With r²SCAN+rVV10, we obtain for the (100) surface of Y2Zr3Ge4 (space group P21/c) a work function of 4.54 eV.